Calculated properties

PET-OMat-S (machine-learned potential) gives PTe₂Y₃ [#164] a compression modulus of 64 GPa.
MACE-MPA-0 (machine-learned potential) predicts that Si₂Ti₂V [#127] (under uniaxial strain of +1% in the [110] direction, other dimensions fixed) (remark: without LO-TO splitting) has a top zone-centre optical mode of 412 cm⁻¹.
HSE06 predicts that ordered AgIn₀.₅Ga₀.₅ [#123] has a computed band gap of 0.00 eV.
HSE06 predicts that Al₄LuTi₂ [#139] has a DOS near E_F (about ±0.4 eV) of 0.636 states/eV per atom and a frequency of the highest optical mode at Γ in the computed cell of 377.8 cm⁻¹.